First-principles data

When Cd on Si's site in alpha-quartz SiO2 (P3221) (charge -1, spin 1/2, about C1 symmetry, nucleus: Cd with 4 O at 2.03 to 2.40 Å, part of the defect, 2.4 Å from the atom with the most spin) is calculated with HSE06, the integrated spin magnetization in the atom's Voronoi volume is -0.002 electrons, the s-orbital spin population in the atom's PAW sphere is -0.001 electrons, the N$_p$↑ − N$_p$↓ in the atom's PAW sphere is -0.003 electrons and the atomic d spin population ρ$_d$ (PAW sphere) is 0.001 electrons.
When Ga on Al's site next to Si on Al's site in θ-Al2O3 (C2/m) (in its lowest form at each charge) is calculated with DD-r²SCAN (remark: not checked against measurements), the relaxation volume at charge -1, Fermi level at the top of the valence band is 6.1 Å^3, the ΔV$_{rel}$ (q = -1, E$_F$ = E$_C$) is -1.2 Å^3, the biaxial strain coefficient of the formation energy ((001) plane, tensile strain positive) in charge state -1, Fermi energy at the valence-band maximum is -63 meV/% and the slope of defect formation energy vs. tensile strain, uniaxial stress along [100], charge -1, Fermi level at the valence band edge is -92 meV/%.